Simulation summary

## an N vacancy near the interface of SiO2 on the polar faces of Al0.25Ga0.75N, 3.9 Å into the Al0.25Ga0.75N from interface 1, the metal face, (0001), of Al0.25Ga0.75N against SiO2, at a site bonded to 2 Al + 2 Ga
HISS results
remark: one site in one model; a metastable level in HSE06; includes a wider rearrangement of the stack; not converged with the cell's size; an unsure charge correction; the same calculation in HSE06 missed its lab check
transition level above valence band of Al0.25Ga0.75N (+3/+2): 1.07 eV

## near-interface V_N, Si$_3$N$_4$ on the polar faces of Al$_{0.25}$Ga$_{0.75}$N, 3.9 Å deep in Al$_{0.25}$Ga$_{0.75}$N, measured from interface 1 (metal-polar (0001) face of Al$_{0.25}$Ga$_{0.75}$N against Si$_3$N$_4$), 4 Ga neighbours
DFT-HSE06 results
remark: one site in one model; a metastable level; this method missed its lab check
transition level above valence band of Al0.25Ga0.75N (+3/+2): 0.69 eV
transition level below conduction band of Al0.25Ga0.75N (+3/+2): 3.03 eV
transition level above valence band of amorphous Si3N4 (+3/+2): -0.11 eV
transition level below conduction band of amorphous Si3N4 (+3/+2): 4.55 eV
transition level above valence band of Al0.25Ga0.75N (+2/+1): 0.59 eV
transition level below conduction band of Al0.25Ga0.75N (+2/+1): 3.14 eV